Computed values

compound & symmetry & system & theory & remark & result \\
\hline
monoclinic ZrO2 & P2_1/c & Cd replacing Zr, net spin 1 μB at charge +1 and 0 μB at charge 0 & DFT-HSE06 & the same atoms are lower as another defect; from an extrapolated curve; such values missed their lab check & reorganisation energy λ for q = +1, starting at the q = 0 equilibrium geometry 1.06 eV; Huang-Rhys parameter for charge state +1, from the relaxed geometry of charge state 0 27 \\
bixbyite In2O3 & Ia-3 & Cd replacing In, on the In site with 6 O neighbours at a mean 2.19 Å, net spin 1 μB at charge 0 and 0 μB at charge -1 & DD-r2SCAN & such values missed their lab check & reorganisation energy λ for q = 0, starting at the q = -1 equilibrium geometry 0.59 eV; Huang-Rhys parameter for charge state 0, from the relaxed geometry of charge state -1 13; effective vibrational quantum ħΩ at charge 0 along the generalized coordinate Q between charge states 0 and -1 37 meV; reorganisation energy λ for q = -1, starting at the q = 0 equilibrium geometry 0.67 eV; Huang-Rhys parameter for charge state -1, from the relaxed geometry of charge state 0 15; effective vibrational quantum ħΩ at charge -1 along the generalized coordinate Q between charge states 0 and -1 39 meV \\
alpha-quartz SiO2 & P3221 & As on Si's site next to C on O's site, net spin 2 μB at charge +3 and 1 μB at charge +2, in a metastable form at charge +2 & DFT-r2SCAN & it has rearranged away from the named sites; one charge is never the lowest (negative U); the same atoms are lower as another defect; the spin is unsure; the pair isn't bound at some charges; an unsure charge correction; such values missed their lab check & reorganisation energy λ for q = +3, starting at the q = +2 equilibrium geometry 1.22 eV; Huang-Rhys parameter for charge state +3, from the relaxed geometry of charge state +2 41; effective vibrational quantum ħΩ at charge +3 along the generalized coordinate Q between charge states +3 and +2 23 meV; reorganisation energy λ for q = +2, starting at the q = +3 equilibrium geometry 1.49 eV; Huang-Rhys parameter for charge state +2, from the relaxed geometry of charge state +3 42; effective vibrational quantum ħΩ at charge +2 along the generalized coordinate Q between charge states +3 and +2 30 meV \\
alpha-Al2O3 & R-3c & Ga replacing Al complexed with the H interstitial, net spin 0 μB at charge +1 and 1 μB at charge 0, in a metastable form at charge +1 & DD-r2SCAN & one charge is never the lowest (negative U); such values missed their lab check & reorganisation energy λ for q = +1, starting at the q = 0 equilibrium geometry 4.69 eV \\
diamond cubic Si & Fd-3m & B on Si's site next to N on Si's site, net spin 0 μB at charge 0 and 1 μB at charge -1 & HISS & such values missed their lab check & reorganisation energy λ for q = 0, starting at the q = -1 equilibrium geometry 0.10 eV; Huang-Rhys parameter for charge state 0, from the relaxed geometry of charge state -1 2.7; effective vibrational quantum ħΩ at charge 0 along the generalized coordinate Q between charge states 0 and -1 38 meV; reorganisation energy λ for q = -1, starting at the q = 0 equilibrium geometry 0.09 eV; Huang-Rhys parameter for charge state -1, from the relaxed geometry of charge state 0 2.5; effective vibrational quantum ħΩ at charge -1 along the generalized coordinate Q between charge states 0 and -1 34 meV \\
rhombohedral perovskite LaAlO3 & - & missing Al atom, net spin 2 μB at charge +1 and 1 μB at charge 0, in a metastable form at charge 0 & DD-r2SCAN & the same atoms are lower as another defect; such values missed their lab check & reorganisation energy λ for q = +1, starting at the q = 0 equilibrium geometry 1.12 eV; Huang-Rhys parameter for charge state +1, from the relaxed geometry of charge state 0 36; effective vibrational quantum ħΩ at charge +1 along the generalized coordinate Q between charge states +1 and 0 25 meV; reorganisation energy λ for q = 0, starting at the q = +1 equilibrium geometry 1.60 eV; Huang-Rhys parameter for charge state 0, from the relaxed geometry of charge state +1 50; effective vibrational quantum ħΩ at charge 0 along the generalized coordinate Q between charge states +1 and 0 28 meV \\
monoclinic HfO2 & - & S replacing O complexed with a missing O atom, on the O site with 3 Hf neighbours at a mean 2.08 Å and the O site with 3 Hf neighbours at a mean 2.08 Å, net spin 1 μB at charge +3 and 0 μB at charge +2, in a metastable form at charge +2 & HISS & it has rearranged away from the named sites; one charge is never the lowest (negative U); such values missed their lab check & reorganisation energy λ for q = +3, starting at the q = +2 equilibrium geometry 1.13 eV; Huang-Rhys parameter for charge state +3, from the relaxed geometry of charge state +2 32; effective vibrational quantum ħΩ at charge +3 along the generalized coordinate Q between charge states +3 and +2 30 meV; reorganisation energy λ for q = +2, starting at the q = +3 equilibrium geometry 1.38 eV; Huang-Rhys parameter for charge state +2, from the relaxed geometry of charge state +3 38; effective vibrational quantum ħΩ at charge +2 along the generalized coordinate Q between charge states +3 and +2 32 meV \\
ZnO & - & C replacing O, net spin 0 μB at charge +4 and 1 μB at charge +3 & DD-r2SCAN & the same atoms are lower as another defect; one charge is never the lowest (negative U); an unsure charge correction; from an extrapolated curve; such values missed their lab check & reorganisation energy λ for q = +3, starting at the q = +4 equilibrium geometry 1.08 eV; Huang-Rhys parameter for charge state +3, from the relaxed geometry of charge state +4 57 \\
MgO & - & H interstitial, net spin 0 μB at charge +1 and 1 μB at charge 0 & DFT-HSE06 & one charge is never the lowest (negative U); from an extrapolated curve; such values missed their lab check & reorganisation energy λ for q = 0, starting at the q = +1 equilibrium geometry 2.54 eV \\
cubic Y2O3 & Ia-3 & Cu on Y's site, on the Y site with 6 O neighbours at a mean 2.28 Å, net spin 1 μB at charge +1 and 2 μB at charge 0, in a metastable form at charge 0 & DFT-r2SCAN & a lower electronic state was found; such values missed their lab check & reorganisation energy λ for q = 0, starting at the q = +1 equilibrium geometry 1.40 eV \\
beta-Ga2O3 & C2/m & Au replacing Ga, on the Ga site with 6 O neighbours at a mean 2.00 Å, net spin 0 μB at charge +2 and 1 μB at charge +1 & DFT-HSE06 & such values missed their lab check & reorganisation energy λ for q = +2, starting at the q = +1 equilibrium geometry 1.28 eV; Huang-Rhys parameter for charge state +2, from the relaxed geometry of charge state +1 24; effective vibrational quantum ħΩ at charge +2 along the generalized coordinate Q between charge states +2 and +1 49 meV; reorganisation energy λ for q = +1, starting at the q = +2 equilibrium geometry 1.30 eV; Huang-Rhys parameter for charge state +1, from the relaxed geometry of charge state +2 29; effective vibrational quantum ħΩ at charge +1 along the generalized coordinate Q between charge states +2 and +1 39 meV \\
β-Si3N4 & P63/m & Tc on Si's site, net spin 1 μB at charge -2 and 0 μB at charge -3, in a metastable form at charge -3 & DD-r2SCAN & one charge is never the lowest (negative U); a lower electronic state was found; such values missed their lab check & reorganisation energy λ for q = -2, starting at the q = -3 equilibrium geometry 1.01 eV; Huang-Rhys parameter for charge state -2, from the relaxed geometry of charge state -3 37; effective vibrational quantum ħΩ at charge -2 along the generalized coordinate Q between charge states -2 and -3 23 meV; reorganisation energy λ for q = -3, starting at the q = -2 equilibrium geometry 1.03 eV; Huang-Rhys parameter for charge state -3, from the relaxed geometry of charge state -2 30; effective vibrational quantum ħΩ at charge -3 along the generalized coordinate Q between charge states -2 and -3 29 meV \\
C & Fd-3m & substitutional Rh, net spin 0 μB at charge +1 and 1 μB at charge 0 & HISS & such values missed their lab check & reorganisation energy λ for q = +1, starting at the q = 0 equilibrium geometry 0.35 eV; Huang-Rhys parameter for charge state +1, from the relaxed geometry of charge state 0 9.4; effective vibrational quantum ħΩ at charge +1 along the generalized coordinate Q between charge states +1 and 0 38 meV; reorganisation energy λ for q = 0, starting at the q = +1 equilibrium geometry 0.34 eV; Huang-Rhys parameter for charge state 0, from the relaxed geometry of charge state +1 9.4; effective vibrational quantum ħΩ at charge 0 along the generalized coordinate Q between charge states +1 and 0 36 meV \\
zincblende BAs & - & Mn replacing B, net spin 4 μB at charge 0 and 5 μB at charge -1 & DD-r2SCAN & such values missed their lab check & reorganisation energy λ for q = 0, starting at the q = -1 equilibrium geometry 0.09 eV; Huang-Rhys parameter for charge state 0, from the relaxed geometry of charge state -1 4.1; effective vibrational quantum ħΩ at charge 0 along the generalized coordinate Q between charge states 0 and -1 21 meV; reorganisation energy λ for q = -1, starting at the q = 0 equilibrium geometry 0.09 eV; Huang-Rhys parameter for charge state -1, from the relaxed geometry of charge state 0 4.3; effective vibrational quantum ħΩ at charge -1 along the generalized coordinate Q between charge states 0 and -1 22 meV \\
AlN & - & Au replacing Al, net spin 2 μB at charge 0 and 1 μB at charge -1 & DFT-r2SCAN & such values missed their lab check & reorganisation energy λ for q = 0, starting at the q = -1 equilibrium geometry 0.50 eV; Huang-Rhys parameter for charge state 0, from the relaxed geometry of charge state -1 12; effective vibrational quantum ħΩ at charge 0 along the generalized coordinate Q between charge states 0 and -1 28 meV; reorganisation energy λ for q = -1, starting at the q = 0 equilibrium geometry 0.53 eV; Huang-Rhys parameter for charge state -1, from the relaxed geometry of charge state 0 13; effective vibrational quantum ħΩ at charge -1 along the generalized coordinate Q between charge states 0 and -1 30 meV \\
wurtzite GaN & P63mc & Mn on Ga's site next to Sn on Ga's site, net spin 3 μB at charge +2 and 4 μB at charge +1 & HISS & the pair isn't bound at some charges; such values missed their lab check & reorganisation energy λ for q = +2, starting at the q = +1 equilibrium geometry 0.59 eV; Huang-Rhys parameter for charge state +2, from the relaxed geometry of charge state +1 11; effective vibrational quantum ħΩ at charge +2 along the generalized coordinate Q between charge states +2 and +1 45 meV; reorganisation energy λ for q = +1, starting at the q = +2 equilibrium geometry 0.75 eV; Huang-Rhys parameter for charge state +1, from the relaxed geometry of charge state +2 14; effective vibrational quantum ħΩ at charge +1 along the generalized coordinate Q between charge states +2 and +1 49 meV \\
4H-SiC & P63mc & Be on Si's site next to Cl on C's site, on the hexagonal site of C and the quasi-cubic site of Si, net spin 1 μB at charge 0 and 0 μB at charge -1 & DFT-r2SCAN & depends on the cell's size; such values missed their lab check & reorganisation energy λ for q = 0, starting at the q = -1 equilibrium geometry 0.51 eV; Huang-Rhys parameter for charge state 0, from the relaxed geometry of charge state -1 8.2; effective vibrational quantum ħΩ at charge 0 along the generalized coordinate Q between charge states 0 and -1 56 meV; reorganisation energy λ for q = -1, starting at the q = 0 equilibrium geometry 0.37 eV; Huang-Rhys parameter for charge state -1, from the relaxed geometry of charge state 0 5.7; effective vibrational quantum ħΩ at charge -1 along the generalized coordinate Q between charge states 0 and -1 56 meV \\
cuprite Cu2O & - & Cl replacing O, net spin 0 μB at charge +1 and 1 μB at charge 0 & DFT-HSE06 & it has rearranged away from the named sites; one charge is never the lowest (negative U); such values missed their lab check & reorganisation energy λ for q = +1, starting at the q = 0 equilibrium geometry 0.95 eV \\
C-type Sc2O3 & - & Al replacing Sc, on the Sc site with 6 O neighbours at a mean 2.12 Å, net spin 1 μB at charge +1 and 0 μB at charge 0, in a metastable form at charge +1 & HISS & from an extrapolated curve; such values missed their lab check & reorganisation energy λ for q = +1, starting at the q = 0 equilibrium geometry 1.39 eV; Huang-Rhys parameter for charge state +1, from the relaxed geometry of charge state 0 28 \\
HfZrO4 & Pc & C replacing O complexed with the H interstitial, on the O site with 2 Hf + 2 Zr neighbours at a mean 2.19 Å, net spin 1 μB at charge -2 and 0 μB at charge -3, in a metastable form at charge -2 & HISS & one charge is never the lowest (negative U); such values missed their lab check & reorganisation energy λ for q = -2, starting at the q = -3 equilibrium geometry 1.03 eV; Huang-Rhys parameter for charge state -2, from the relaxed geometry of charge state -3 26; effective vibrational quantum ħΩ at charge -2 along the generalized coordinate Q between charge states -2 and -3 33 meV; reorganisation energy λ for q = -3, starting at the q = -2 equilibrium geometry 1.06 eV; Huang-Rhys parameter for charge state -3, from the relaxed geometry of charge state -2 26; effective vibrational quantum ħΩ at charge -3 along the generalized coordinate Q between charge states -2 and -3 34 meV \\
InGaZnO4 & P2/m & Mg replacing Zn complexed with a missing Zn atom, with its cations ordered, net spin 1 μB at charge -1 and 0 μB at charge -2 & HISS & one charge is never the lowest (negative U); such values missed their lab check & reorganisation energy λ for q = -1, starting at the q = -2 equilibrium geometry 1.37 eV; Huang-Rhys parameter for charge state -1, from the relaxed geometry of charge state -2 50; effective vibrational quantum ħΩ at charge -1 along the generalized coordinate Q between charge states -1 and -2 24 meV; reorganisation energy λ for q = -2, starting at the q = -1 equilibrium geometry 1.62 eV; Huang-Rhys parameter for charge state -2, from the relaxed geometry of charge state -1 45; effective vibrational quantum ħΩ at charge -2 along the generalized coordinate Q between charge states -1 and -2 33 meV \\
2H-WS2 & - & N replacing S, net spin 1 μB at charge 0 and 0 μB at charge -1 & DFT-HSE06 & such values missed their lab check & reorganisation energy λ for q = 0, starting at the q = -1 equilibrium geometry 0.02 eV; Huang-Rhys parameter for charge state 0, from the relaxed geometry of charge state -1 0.80; effective vibrational quantum ħΩ at charge 0 along the generalized coordinate Q between charge states 0 and -1 24 meV; reorganisation energy λ for q = -1, starting at the q = 0 equilibrium geometry 0.02 eV; Huang-Rhys parameter for charge state -1, from the relaxed geometry of charge state 0 0.84; effective vibrational quantum ħΩ at charge -1 along the generalized coordinate Q between charge states 0 and -1 25 meV \\
hexagonal La2O3 & - & Si replacing La, net spin 1 μB at charge 0 and 0 μB at charge -1, in a metastable form at charge 0 & DFT-HSE06 & one charge is never the lowest (negative U); such values missed their lab check & reorganisation energy λ for q = 0, starting at the q = -1 equilibrium geometry 1.38 eV; Huang-Rhys parameter for charge state 0, from the relaxed geometry of charge state -1 40; effective vibrational quantum ħΩ at charge 0 along the generalized coordinate Q between charge states 0 and -1 30 meV; reorganisation energy λ for q = -1, starting at the q = 0 equilibrium geometry 1.32 eV; Huang-Rhys parameter for charge state -1, from the relaxed geometry of charge state 0 37; effective vibrational quantum ħΩ at charge -1 along the generalized coordinate Q between charge states 0 and -1 32 meV \\
anatase TiO2 & I41/amd & Al on Ti's site, net spin 2 μB at charge +1 and 1 μB at charge 0 & DFT-r2SCAN & the same atoms are lower as another defect; one charge would lose its carrier to a band; from an extrapolated curve; such values missed their lab check & reorganisation energy λ for q = +1, starting at the q = 0 equilibrium geometry 0.67 eV; Huang-Rhys parameter for charge state +1, from the relaxed geometry of charge state 0 17 \\
Si2N2O & Cmc2_1 & Co replacing Si, net spin 5 μB at charge 0 and 4 μB at charge -1 & DFT-r2SCAN & such values missed their lab check & reorganisation energy λ for q = 0, starting at the q = -1 equilibrium geometry 0.61 eV; Huang-Rhys parameter for charge state 0, from the relaxed geometry of charge state -1 9.5; effective vibrational quantum ħΩ at charge 0 along the generalized coordinate Q between charge states 0 and -1 48 meV; reorganisation energy λ for q = -1, starting at the q = 0 equilibrium geometry 0.63 eV; Huang-Rhys parameter for charge state -1, from the relaxed geometry of charge state 0 9.7; effective vibrational quantum ħΩ at charge -1 along the generalized coordinate Q between charge states 0 and -1 49 meV \\